1. clean (110) surface of InP, O atom (bonded to P and In of the surface; one of 2 alike) of reacted O3 (split into 3 × O (on In and P)), areal coverage of 0.68 per square nanometer: r2SCAN+rVV10 (remark: other products may be lower) adsorbate–surface O–P bond length 1.54 Å, adsorbate–surface O–In bond length 2.17 Å, vertical offset Δz from the highest non-H atom of the pre-adsorption surface -0.4 Å